Calculated properties

We ran r²SCAN molecular dynamics on the O recoil in hafnium oxide (HfO2) (baddeleyite, monoclinic, a < b < c, β = 99°, PKA with 3 Hf nearest bonded neighbours, 192 atoms, 0 K, PKA [0.28 -0.91 -1], angle to a bonded-neighbour direction 45°, impact parameter 0.3 Å relative to the O atom 2.5 Å ahead, ER = 39.1 eV, single trajectory) and found that its number of hafnium vacancies remaining is 0.00, its number of oxygen vacancies remaining is 1, its total number of atoms left in interstitial, off-lattice or antisite positions is 2, its like-atom replacement count is 1 and its final PKA displacement is 0.2 angstrom.